Computed values

ordered chalcopyrite ZnSnP2, Sn-site Zr, site fraction 1/8 by PBEsol → substitution energy -0.61 eV
CaPdBN(100) (No. 129), 9.3 Å thick film by SCAN+rVV10 (remark: doubtful: it includes the strain energy of another functional's geometry) → surface energy 1.54 J/m2
HoCd2(11-20) (No. 191), 4.9 Å thick film by SevenNet-l3i5 (machine-learned potential) → surface energy 0.59 J/m2
PdNiSn2 (P-3m1), (10-10) surface, 13.9 Å film by PBEsol → surface energy 1.17 J/m2
SrIrCoO6 (No. 149) by PBEsol → elastic constant C33 105.5 GPa, elastic constant C44 36.39 GPa, Poisson's ratio (Voigt–Reuss–Hill average) 0.324, polycrystalline P-wave velocity 5.066 km s⁻¹, polycrystalline transverse sound velocity 2.585 km s⁻¹, elastic Debye temperature θD 368.5 K
WMoCrC3 (No. 156) by r2SCAN → lattice parameter a 2.860 Å, c-axis lattice parameter 8.231 Å
Ti4AuZn (No. 123), Ti-site W (next to 8 Ti and 4 Zn), site fraction 1/16 by WC → density of states within about 0.4 eV of the Fermi energy 0.859 states/eV per atom
SnSbTe3 (P21/m), sheet, 2 layers by r²SCAN+rVV10 → cleaving energy 0.36 J/m2